DFT results

formula	space group	case	functional	remark	result
HfO2	P4_2/nmc, no. 137	ruthenium incorporated on the hafnium sublattice (RuHf)	HSE06	this charge state isn't settled	Ru–O nearest-neighbour bond length for charge +4 1.73 Å; displacement of Ru from the lattice site in charge state +4 0.43 Å; Ru–O nearest-neighbour bond length for charge +3 1.74 Å; displacement of Ru from the lattice site in charge state +3 0.24 Å; Ru–O nearest-neighbour bond length for charge +2 1.80 Å; displacement of Ru from the lattice site in charge state +2 0.26 Å
gas-phase ion-pair process e⁻ + HfF(NH2) → HfF⁺ + NH2⁻ + e⁻	-	-	r2SCAN-D4//ωB97X-D3(BJ)	not checked against measurements; the spin-orbit correction may lower a closed shell slightly too much	thermochemical threshold at 0 K 10.86 eV
alpha-Al2O3	-	interstitial rhodium (Rh_i), net spin moment: 1 μB for charge 0, 0 μB for charge -1	HISS	-	total mass-weighted distortion ΔQ (0/-1) 9.52 amu^½ Å; maximum ionic displacement between the 0 and -1 charge states 0.76 Å
polar orthorhombic (Pca21) Hf0.5Zr0.5O2 with Gd on 6.25% of the cation sites and compensating vacancies on 1.56% of the O sites	-	clamped to the polar phase's (111) plane at 0% biaxial strain, in its own lowest orientation, one quasi-random Hf15Zr15Gd2O63 cell	r2SCAN+rVV10	-	average effective coordination number of O 3.4; mean bond length at O sites 2.141 Å
gas-phase dissociative electron attachment e⁻ + MoO2Et → Mo(O)Et + O⁻	-	-	ωB97M-V//ωB97X-D3(BJ)	not checked against measurements	thermochemical threshold at 0 K 5.18 eV
cyclo-[C(C(C)(CH2))CH(O)CHC(C)CHCH] on Ru(0001)	-	-	optB88-vdW//rev-vdW-DF2	the same calculation in rev-vdW-DF2 missed its lab check	formation energy (gas-phase references: CH4, H2O, H2) 9.90 eV
unpassivated surface of amorphous InGaZnO4	-	etch step *ZnBr + HBr(g) → *ZnBr-Br + H (on 1 O) (HBr splitting its H-Br bond; once the site has reacted with 1 HBr), at a site with one Zn that starts bonded to O at 1.95, O at 2.03, O at 2.04 and Br at 2.41 Å, 1.16 nm² cell	r2SCAN+rVV10	one patch of a glass that a learned potential made; charges from the smooth valence density	sum of the Bader charges of the atoms from the gas phase at the TS -0.08 e; total QTAIM charge of the gas-derived atoms with the reaction products adsorbed 0.11 e
gas-phase ion-pair formation e⁻ + VMe4 → VMe3⁺ (rearranged) + CH3⁻ + e⁻	-	-	PBE0-D3(BJ)//ωB97X-D3(BJ)	not checked against measurements	thermochemical threshold at 0 K 8.73 eV
amorphous In-Ga oxide (In:Ga = 2:1)	-	O atom (bonded to 2 In and 1 Ga at 1.94 to 2.14 Å), defect-free, quenched sample 1	r2SCAN with semicore states	such values missed their lab check; a learned potential made the glass	¹⁷O C_Q 4.09 MHz
gaseous W(OH)3⁺	-	singlet, cation of: trihydroxotungsten	r2SCAN-D4//ωB97X-D3(BJ)	-	relative electronic energy of the triplet (singlet = 0) 0.19 eV
aqueous cleavage of the Si-N bond of SiH-NH at a corner of the cage Si4(NH)6, whose other corners bear H (a cluster model of silicon nitride) by acid hydrolysis with H3O⁺	-	3 extra explicit H2O, [etchant] = 1 M, associative pathway	ωB97M-V/SMD//B3LYP-D4	this method missed its lab check; a structure keeps a stray imaginary mode	E_elec rel. to isolated reactants (2nd intermediate, adduct) -93.3 kJ/mol
amorphous In-Ga-Zn oxide (In:Ga:Zn = 2:2:1)	-	O atom (of a hydroxyl; neighbours Zn at 2.05 Å (which has 4 O), In at 2.21 Å (5 O), Zn at 2.21 Å (5 O); H at 0.986 Å; 0.99 Å from the defect) at interstitial H (charge -1; as a hydroxyl; nearest metals Zn at 2.5 Å, In at 2.7 Å, In at 2.8 Å, Ga at 2.9 Å and Zn at 2.9 Å)	LAK ΔSCF on r2SCAN geometries	a learned potential made the glass; it may ionize in a larger cell; metals trap two of the electrons, and in HSE06 such forms are almost never as stable as charge +1; includes a lasting rearrangement of the glass; without the cell's charged background, about 0.2 eV higher per unit of positive charge	XPS chemical shift ΔEb of the O 1s level relative to its mean in the defect-free film 1.47 eV
Si (Fd-3m) with Sn on 1.85% of the Si sites (9.2×10²⁰ cm⁻³)	-	periodic array of neutral dopants, at the undoped r2SCAN lattice, no spin-orbit coupling	TASK on r2SCAN geometries	not checked against measurements	ΔE_VBM (doped minus undoped, host cores aligned) 0.065 eV; unfolded spectral weight of the valence band maximum 96 %; Sn share of the VB edge 6.6 %; CBM shift upon doping, with host-core alignment 0.001 eV; conduction-band-edge spectral weight after doping 99 %; Sn character of the CBM 2.4 %
α-quartz SiO2	P3_221, no. 154	boron incorporated on the silicon sublattice (BSi), C2-symmetric defect with net charge -1	RPBE at r2SCAN's lattice	-	mean separation of the defect's boron atom from 4 neighbouring oxygen atoms 1.485 Å
InP	F-43m, no. 216	tensile axis ∥ [111], all other σij = 0	r2SCAN	-	ε_trans along [1-10] at ε_axial = +1% -0.2 %; ε_trans along [1-10] at ε_axial = +2.5% -0.5 %; ε_trans along [1-10] at ε_axial = +5% -1.0 %; ε_trans along [1-10] at ε_axial = +7.5% -1.4 %; ε_trans along [1-10] at ε_axial = +10% -1.7 %; ε_trans along [1-10] at ε_axial = +12.5% -1.9 %
rutile-type TiO2 with 1 substitutional Ba on the Ti sublattice and 1 vacancy on the O sublattice per 16-formula-unit cell	-	energetically most favorable arrangement found, stress-free (P1), referred to the ideal rutile cell with a ≤ b	LDA	the same calculation in PBEsol on the r2SCAN+rVV10 structure missed its lab check; the rutile cell is partly reconstructed; the rutile cell can't hold a distortion that may lower it	optical dielectric constant along the a axis 6.40; ε∞ along b 6.57; optical dielectric constant along the c axis 7.35
gaseous MoO2I	-	name: iododioxomolybdenum	B2GP-PLYP-D3(BJ)//ωB97X-D3(BJ)	not checked against measurements; probably a little low, as the bonds to iodine come out too short	vertical electron affinity (VEA) 1.95 eV
Ga2O3	C2/m	β-gallia-type structure, axes b < c < a, β = 104°, in uniaxial strain normal to (001), lateral lattice held	HSE06 on r2SCAN geometries	past the first instability in r2SCAN; on a coarse k-mesh that may miss the band edges	band-gap energy at the highest point of the r2SCAN stress–strain curve 2.99 eV
single gas-phase pair of neutral Cd and W atoms	-	lowest-lying state found, central collision (b = 0), energy in the centre-of-mass frame	scalar-relativistic PBE0	not checked against measurements; lacks spin-orbit coupling, which matters here	apsis of the collision at 1 eV 2.259 Å; apsis of the collision at 3 eV 2.078 Å; apsis of the collision at 10 eV 1.810 Å; apsis of the collision at 30 eV 1.526 Å; apsis of the collision at 100 eV 1.222 Å
S at the Σ3 (111)[1-10] symmetric tilt grain boundary (coherent twin) in fcc Rh	-	substituting for Rh, 3.2 solute atoms per nm²	LAK + Landauer transport	the same calculation in r2SCAN missed its lab check on pure metals' clean boundaries; may not be converged	segregation-induced change in GB specific resistance 0.258 fΩ m²; RA product 0.325 fΩ m²; mean electron reflection probability 42.1 %; areal Landauer conductance 1.294 ×10¹⁵ S/m²
amorphous mixed oxide of indium, gallium and zinc in the atomic proportions 5:1:6	-	Zn atom (bonded to 5 O; to 4 O without the defect; 2.28 Å from the defect) at interstitial H (charge +1; as a hydroxyl; nearest metals Zn at 2.3 Å, In at 2.4 Å, In at 2.5 Å, Zn at 2.6 Å and In at 3.0 Å)	r2SCAN	not checked against measurements; a learned potential made the glass; without the cell's charged background, about 0.2 eV higher per unit of positive charge; with the core hole its sign may differ	Zn 1s binding energy shift in the initial-state approximation, relative to the Zn mean in the pristine film 0.04 eV; change in the atom's initial-state Zn 1s binding energy on introducing the defect 0.36 eV
dissociative electron capture by gaseous CrOBr3 to give CrOBr2⁻ and atomic bromine	-	-	PBE0-D3(BJ)//ωB97X-D3(BJ)	not checked against measurements	thermochemical threshold at 0 K -1.38 eV
the reaction Mo((CH3)3CN)2(N(CH3)2)(NH3)* → Mo((CH3)3CN)2(NH3)* + N(CH3)2* on Mo/N-terminated β-Mo2N(001)	-	-	rev-vdW-DF2	this method missed its lab check; the program warned about an electronic state; the barrier may be too low, as DFT didn't follow the whole path	Ea from the adsorbed reactant 0.94 eV
aqueous half-reaction [Cu(OH)3(H2O)] + H2O + H⁺ + e⁻ ⇌ [Cu(OH)2(H2O)3]	-	-	r2SCAN-D4/SMD//B3LYP-D4 with 12 explicit outer waters	the method's mean absolute error on like measurements is 0.30 V	standard redox potential (vs. SHE) 1.54 V
p(2×2)-O/Ir(111) (0.25 ML, fcc hollow)	-	Al atom (bonded to 3 Cl, and to O of the surface) of intact adsorbed AlCl3, surface coverage 0.98 nm⁻²	RPBE ΔSCF on r2SCAN+rVV10 geometries	its lab check passed, but had no case like this; its calibration, in a metal, may not carry over	Al 2p3/2 core-level binding energy relative to EF (calibrated against one experimental peak) 74.07 eV
bare (110) face of tungsten	-	reaction Hf(NMe2)4 → C8H23HfN4* + H* (by C-H scission; Hf(NMe2)4 = tetrakis(dimethylamido)hafnium) at a full inhibitor layer of thiophene (bound by thiophene → C4H4S*; 2.7 per nm²), lateral cell area 1.48 nm², under 10 Pa of gas	transition-state theory on rev-vdW-DF2//r2SCAN+rVV10	not checked against measurements; with estimated vibrations	Arrhenius activation energy of the reaction from the adsorbed state at 250 °C 0.85 eV; log10 of the surface reaction rate constant relative to the adsorbed state, k in s⁻¹, T = 250 °C 0.3; log kb (base 10, backward reaction, s⁻¹) at 250 °C 9.1; decadic logarithm of the reaction probability per incident molecule at 250 °C -11.7
1T-CoTe2	-	relaxed using the r2SCAN functional	r2SCAN + Boltzmann transport with a constant relaxation time	this method missed its lab check on Hall coefficients for a constant mean free path; without dispersion, so weakly bound layers or chains may lie too far apart; so anisotropic that a polycrystal's value can lie far from the mean	295 K ordinary Hall coeff. (low field, B along a, − for electrons, + for holes) 2.09 ×10⁻¹⁰ m³/C; initial slope dρ_H/dB of the ordinary Hall resistivity at 295 K for B ∥ c (negative if electron-like) 2.78 ×10⁻¹⁰ m³/C; direction-averaged ordinary low-field Hall coefficient RH at 295 K (negative for electrons) 2.32 ×10⁻¹⁰ m³/C
the reaction Mo(CH3C(O)CC(CH3)O)(acac)2* → Mo(acac)2* + CH3C(O)CC(CH3)O* on Mo(110)	-	acac: acetylacetonate	harmonic transition-state theory on r2SCAN+rVV10//rev-vdW-DF2	the same calculation in rev-vdW-DF2 missed its lab check on barriers	log10(kf/s⁻¹) at 200 °C 6.3; log10(kf/s⁻¹) at 300 °C 7.6; log10(kf/s⁻¹) at 400 °C 8.4; log10 of the site-normalized backward rate constant in s⁻¹ at unit coverages, 300 °C -5.5
Ta	Im-3m, no. 229	suspended 0.63 nm diameter [110]-oriented nanowire, 8 atoms per period	PBEsol on rescaled r2SCAN geometries	functionals differ widely on its moments; its moments gain little, and may vanish with more k-points	max. site magnetic moment 0.00 μB
single gas-phase pair of neutral O and Pb atoms	-	zero of energy at infinitely separated atoms, lowest electronic state obtained	scalar-relativistic CCSD(T)	not checked against measurements; lacks spin-orbit coupling, which matters here	interaction energy ΔE_int at 1.5 Å 0.768 eV; interaction energy ΔE_int at 1.6 Å -2.302 eV; interaction energy ΔE_int at 1.8 Å -4.818 eV
aqueous Si(OH)3-GeH3 + HF2⁻ reaction (Si–Ge cleavage, SiGe cluster model)	-	3 extra explicit H2O, [etchant] = 1 M, associative pathway	LC-ωPBE-D3(BJ)/SMD//B3LYP-D4	this method missed its lab check; ωB97M-V's barriers for Ge and SiGe are far above those from measured etch rates	free energy of activation ΔG_act (25 °C, max. rise from reactants or any prior minimum) 63.1 kJ/mol; decadic logarithm of the Eyring–Polanyi rate per bond in s⁻¹ at 25 °C with etchant at 1 mol dm⁻³ 1.7
Cu3Al	Pmmn, no. 59	top-surface normal (111), J ∥ [10-1], single crystal, p = 0, b > a setting	r2SCAN + a Boltzmann size-effect model	not checked against measurements; its bulk resistivity comes from a calculation that missed its lab check	square-wire resistivity at 295 K and 5 nm linewidth 19.7 μΩ cm; square-wire resistivity at 295 K and 10 nm linewidth 11.9 μΩ cm; square-wire resistivity at 295 K and 20 nm linewidth 8.03 μΩ cm